Simulation summary

| Formula | Case | Method | Remark | Adsorption energy before reaction, E(adsorbed) − E(separated) [eV] | Reaction energy ΔE, separated reactants → product [eV] |
|---|---|---|---|---|---|
| 2×1-reconstructed Ge(001), otherwise H-terminated | reaction SiH3Cl(g) → SiH2Cl* + H* (dissociative adsorption; SiH2Cl goes to the Ge atom and H to the Sn atom) at the two atoms of one dimer (bare Ge and bare Sn), 2.56 nm² surface cell | rev-vdW-DF2//r2SCAN+rVV10 | not checked against measurements | -0.42 | -0.99 |